InGaZnO4 (amorphous, quench rate = 3 K/ps), O atom (of those within 4 Å) whose 1s level changes most at interstitial H (charge -1) | DFT (r2SCAN) (remark: such values missed their lab check; a learned potential made the glass; most sites include a lasting rearrangement of the glass; most sites probably have a lower form) | ¹⁷O NMR quadrupolar coupling magnitude abs(C_Q), averaged over 31 sites: 3.84 MHz | ¹⁷O C_Q magnitude (min of 31 sites): 1.99 MHz | 31-site maximum of the magnitude of C_Q = eQV_zz/h for O-17: 5.96 MHz | standard deviation (1σ) of the magnitude of the ¹⁷O quadrupolar coupling constant C_Q over 31 sites: 1.12 MHz
polar o-ZrO2 with 18.8% of the cations replaced by Ho and 4.69% of the O sites left vacant as compensation, fully relaxed (zero stress), one Zr26Ho6O61 SQS realization, single ferroelectric domain, Voigt axes 1 ∥ long lattice vector and 3 ∥ P counted from fluorite | r2SCAN+rVV10 (remark: not checked against measurements; the polar phase is strongly distorted; a more distorted form of the stress-free polar phase is lower) | piezoelectric modulus e33: -0.09 C m⁻² | piezoelectric modulus e31: 1.01 C m⁻² | piezoelectric modulus e32: -0.25 C m⁻² | piezoelectric modulus e15: 0.25 C m⁻² | piezoelectric modulus e24: 0.84 C m⁻²
diamond cubic Si (space group Fd-3m), aluminum–tellurium complex (Al(Si)–Te(Si)), charge 0, spin 1/2, about C3v symmetry, nucleus: Si with 4 Si at 2.35 to 2.36 Å, 5.76 Å from the atom with the most spin, mean of 6 alike | DD-PBE0 on HSE06 geometries (remark: the cell is far too small for this state) | spin density integrated over the atom's Voronoi cell: 0.007 electrons
rutile TiO2 (space group P4_2/mnm), molybdenum incorporated on the titanium sublattice (Mo(Ti)), charge 0, spin 1, about C2h symmetry, nucleus: Ti with 6 O at 1.89 to 2.00 Å, 2.97 Å from the atom with the most spin, mean of 2 alike | DD-PBE0 on HSE06 geometries (remark: hardly checked against measurements for such a metal) | A_iso(⁴⁷Ti): -2.86 MHz | axial component of the ⁴⁷Ti hyperfine tensor, (A∥ − a_iso)/2: 0.06 MHz
amorphous Al2O3 film surface carrying 7.2 fluorine atoms per nm², ligand transfer F* + Zn(C2H5)2 → C2H5* + ZnF(C2H5), which hands C2H5 to a top Al atom (originally bonded to 2 O and 2 F), 1.11 nm^2 surface supercell | rev-vdW-DF2//r2SCAN+rVV10 (remark: r2SCAN+rVV10 missed its lab check on barriers; one patch of a glass that a learned potential made; the surface is metastable, as it has a lower form) | barrier height measured from the adsorbed state: 0.50 eV | saddle-point energy relative to the separated reactants: -0.11 eV | backward barrier from the adsorbed product state: 0.26 eV
Ag diffusion along the coincidence-site-lattice interface between Rh(111) and Al-terminated α-Al2O3(0001), coincidence-site match of 3:1 surface cells, θ = 30°, Al2O3 strain -2.2%, -2.2% | DFT-PBEsol (remark: the same calculation in r2SCAN missed its lab check; an idealized interface; the cell's two interfaces act on each other across the thin layer) | energy penalty for substitutional occupancy by Ag relative to its most stable state there: 0.00 eV | energy of the Ag–vacancy pair on the Rh lattice sites above the Ag ground-state configuration there: 0.44 eV
V_O defect in amorphous In-Ga-Sn oxide, In/Ga/Sn = 4/1/1 | hybrid DFT (HSE06) (remark: a learned potential made the glass; probably too shallow; leaves out levels buried in the valence band; some of its traps are shallow in r2SCAN, and may ionise in a larger cell) | inter-site standard deviation of the occupied defect-state Kohn-Sham eigenvalue, charge 0: 0.40 eV
bare (0001)-oriented Co, band of the symmetric Co-Cl stretch of Cl bonded to three Co (mixed with the motion of the slab's own bonds; one mode per cell) at the reacting site after the step MoOCl4 → MoOCl3* + Cl*, supercell cross-section 0.8 nm² | rev-vdW-DF2 (remark: the product may have lower forms) | avg. bond length (stretching bonds): 2.316 Å
a regular Si-O bond near the interface of SiO2 on 4H-SiC(11-20), 0.2 Å into the 4H-SiC from interface 1, total charge 0, reaction: Si-O + H2 → Si-H + H-O | RPBE (remark: one path at one site in one model; not checked against measurements) | energy barrier from the initial state to the transition state: 3.10 eV | reverse barrier: 1.31 eV | ΔE_rxn: 1.79 eV
MoO2I2(ads) → MoOI2(ads) + O(ads) on Mo(110) at a CH3 precoverage of 7.1 nm⁻², cell cross-section 1.12 nm^2 | rev-vdW-DF2 (remark: the saddle has no imaginary mode on a rigid slab) | d_TS(Mo-O), breaking bond: 3.03 Å | net Bader charge of the adsorbate at the transition state: -2.14 e | zero-point energy correction to the forward activation energy: -0.02 eV
V2N (space group P-31m), Na dissolved, chemical potentials bounded by the elemental phases or spontaneous vacancy formation, competing compounds not considered | DFT (r2SCAN) (remark: this method missed its lab check) | activation energy for V-vacancy-mediated diffusion at equilibrium under V-rich conditions, referenced to the most stable site: 5.10 eV | equilibrium E_a for V-vacancy-assisted diffusion from the ground-state site, N-rich: 3.45 eV
CH2CH2I* + O* → CH2ICH* + OH* on W(110) | harmonic transition-state theory on RPBE//rev-vdW-DF2 (remark: the path's real top is probably higher; only an estimate, as no saddle converged) | log10(k_f/s⁻¹) at 200 °C, per site at unit coverages: 2.4 | log10(k_f/s⁻¹) at 300 °C, per site at unit coverages: 4.4 | log10(k_f/s⁻¹) at 400 °C, per site at unit coverages: 5.8
clean rutile SnO2(110) slab, ordered monolayer of the phosphonic acid C11H26NO3P (R-PO(OH)2 → RPO3H* + H*, R = 11-aminoundecyl, H* on a surface anion), 4.66 molecules per square nanometre, with 2 in the computational cell | optB88-vdW on rev-vdW-DF2 geometries (remark: not checked against measurements; sensitive to the slab's thickness; not every molecule is bonded to the surface; a proton has passed between the heads, so the equation gives their average form) | grafting energy per molecule from the vapour onto the ungrafted surface (favourable when negative): -4.05 eV
reaction Ru(chd)(CO)3* + O* → Ru(cyclo[CH2CHCHCHCHCH])(CO)3* + OH* on Ru(10-15) precovered with 5.9 O per nm², 1.69 nm² cell, chd: 1,3-cyclohexadiene | optB88-vdW//rev-vdW-DF2 (remark: the same calculation in rev-vdW-DF2 missed its lab check on clean surfaces' barriers; a ligand is bound by another atom than usual; the layer rearranges into a higher form than its reference, and a lower one may exist; an adsorbed state may be short-lived; the search may have missed a lower arrangement of the layer) | E_TS − E_IS, with the reactants adsorbed separately as the initial state: 1.42 eV
hydroxylated MgO(111) surface (13.1 bridging OH per nm²) after substitution of 13.1 OH per nm² with Br, 0.92 nm^2 surface supercell | RPBE//r2SCAN+rVV10 (remark: a rebuilt layer, which a real surface needn't reach) | vacuum level shift relative to the unmodified surface, referenced to the electrostatic potential deep in the slab: 3.70 eV
amorphous InZnO_x (In/Zn = 1/3), O atom (bonded to 2 In and 2 Zn; 3.87 Å from the defect) at interstitial H (charge +1; as a hydroxyl; nearest metals Zn at 2.2 Å, Zn at 2.5 Å, In at 2.7 Å, In at 2.8 Å and Zn at 2.8 Å) | LAK on r2SCAN geometries (remark: such values missed their lab check; a learned potential made the glass) | nuclear quadrupole coupling constant C_Q of ¹⁷O: 3.37 MHz